1. α-cristobalite SiO2(101) slab with 4.9 single Si–OH groups per square nanometer of surface, reaction O-AlMe2* + H2 → O-AlHMe* + CH4 (co-reactant's ligand exchange; following O-H* + AlMe3 → O-AlMe2* + CH4; the grafted Al is bonded to one O and one OH of the surface), lateral cell size 1.63 nm²: rev-vdW-DF2//r2SCAN+rVV10 (remark: r2SCAN+rVV10 missed its lab check on barriers; includes a rearrangement after desorption) overall barrier (largest rise from any state to a later one, desorption included) 1.69 eV
2. hydroxylated monoclinic ZrO2(-111), with 2.3 terminal OH, 2.3 bridging OH and 2.3 H2O per nm², reaction O-H* + Ti(OiPr)4 → O-Ti(OiPr)3* + iPrOH (first ligand exchange), 1.33 nm² cell: ωB97M-V//r2SCAN+rVV10 (remark: r2SCAN+rVV10 missed its lab check on barriers; the path ends above the lowest product, and the step's own rise may be far lower) overall barrier (largest rise from any state to a later one, desorption included) 1.72 eV
3. β-Si3N4(0001) with 6.0 NH2 and 6.0 NH per nm², etch step (*N)2(*NH)SiF + HF(g) + NH3(g) → (*N)(*NH)SiF2 + *NH + NH3(g) (HF breaking the Si-N back bond (to *N), with NH3 as the proton's relay), 1.50 nm² cell: HSE06-D3(BJ)//r2SCAN+rVV10 (remark: r2SCAN+rVV10 missed its lab check on barriers; a better way to the gas may need less; a higher saddle may lie on the way; the saddle covers only a later part of the step) overall barrier (largest rise from any state to a later one, desorption included) 1.32 eV
4. (100) face of β-ZrF4, ligand transfer F* + TiBr4 → Br* + TiFBr3, which hands Br to a top Zr atom (originally bonded to 6 F), A = 1.54 nm² per surface cell: RPBE//r2SCAN+rVV10 (remark: r2SCAN+rVV10 missed its lab check on barriers; a higher saddle may lie on the way; a more strongly bound state lies off this path; the saddle may be that of another motion) overall barrier (largest rise from any state to a later one, desorption included) 1.10 eV
5. N diffusion into the stepped Mo(321) surface, most weakly bound atom of a 5.4 atoms/nm² N adlayer (3 per cell), the rest remaining adsorbed, from its most stable subsurface site within 2.15 Å of the surface to its most stable site at a depth of 2.15–4.3 Å: rev-vdW-DF2 (remark: not checked against measurements) overall barrier (without zero-point energy) 1.62 eV, zero-point correction to the barrier -0.02 eV, rate prefactor (300 °C) 7.6e+12 s⁻¹
6. O diffusion into the Sc-terminated ScSi(010) surface, axes c < a < b, 1.7 O atoms/nm², from its most stable site up to 2.15 Å deep to that 2.15 to 4.3 Å deep: rev-vdW-DF2 (remark: not checked against measurements; run without spin, though it may be magnetic) overall barrier (without zero-point energy) 0.37 eV, zero-point correction to the barrier -0.03 eV, rate prefactor (300 °C) 8e+12 s⁻¹
7. S diffusion into the Al-terminated Al3Ta(110) surface, S coverage 1.4 nm⁻², inward, lowest-energy surface site → lowest-energy site at 2.15–5 Å depth: RPBE on rescaled rev-vdW-DF2 geometries (remark: not checked against measurements; the saddle leads to a state with a displaced host atom) overall barrier (without zero-point energy) 6.16 eV
8. outward diffusion of O at the TiN(100) surface, absorbed O (up to 2.15 Å deep) to adsorbed, each in its lowest-energy site, 1.4 atoms/nm²: r2SCAN+rVV10 on rescaled rev-vdW-DF2 geometries (remark: not checked against measurements; a host atom moved far off its site) overall barrier (without zero-point energy) 0.06 eV
9. (110)-oriented IrO2 with a clean surface, etch step *OH + *OH → *O + H2O(g) (H2O forming from OH and a neighbouring OH; once the site has reacted with 2 HCl), A = 1.20 nm² per surface cell: rev-vdW-DF2//r2SCAN+rVV10 (remark: not checked against measurements; a better way to the gas may need less; a structure isn't fully relaxed; its electronic state is in doubt; the initial surface may have a lower form) overall barrier (largest rise from any state to a later one, desorption included) 3.29 eV
10. outward diffusion of O at the Ru(10-11) surface, 1.5 O atoms/nm², from its most stable site 2.15 to 4.3 Å deep to that up to 2.15 Å deep: RPBE on rescaled rev-vdW-DF2 geometries (remark: the same calculation in rev-vdW-DF2 missed its lab check) overall barrier (without zero-point energy) 1.30 eV
11. N penetration into Cu(100), 5.1 nitrogen adatoms per square nanometer (3 per cell), all left on the surface but the most weakly bound, which moves from its best surface site to its best buried site no deeper than 2.15 Å: rev-vdW-DF2 (remark: not checked against measurements; metastable, as a structure with two adatoms bonded lies lower) overall barrier (without zero-point energy) 1.37 eV, zero-point correction to the barrier -0.03 eV, rate prefactor (300 °C) 5.9e+12 s⁻¹
12. HfF4(100) facet, ligand transfer F* + CH3COOH → CH3COO* + HF, which hands CH3COO to a top Hf atom (originally bonded to 6 F), A = 1.52 nm² per surface cell: rev-vdW-DF2//r2SCAN+rVV10 (remark: r2SCAN+rVV10 missed its lab check on barriers; the product has a lower form) overall barrier (largest rise from any state to a later one, desorption included) 1.53 eV
13. amorphous GaF3, ligand transfer F* + Sn(acac)2 → acac* + SnF(acac), which hands acac to a top Ga atom (originally bonded to 5 F), 1.39 nm² cell: HSE06-D3(BJ)//r2SCAN+rVV10 (remark: r2SCAN+rVV10 missed its lab check on barriers; a lower path may exist; a more strongly bound state lies off this path; one site of one small amorphous model) overall barrier (largest rise from any state to a later one, desorption included) 0.97 eV
14. hydroxylated (-111) surface of monoclinic HfO2, bearing 2.3 terminal and 2.3 bridging OH groups per square nanometre, reaction O-H* + Ru(EtCp)2 → O-Ru(EtCp)* + EtCpH (first ligand exchange), lateral cell area of 1.31 nm²: ωB97M-V//r2SCAN+rVV10 (remark: r2SCAN+rVV10 missed its lab check on barriers; the path ends above the lowest product, and the step's own rise may be far lower; the reference surface relaxed to a lower form) overall barrier (largest rise from any state to a later one, desorption included) 3.21 eV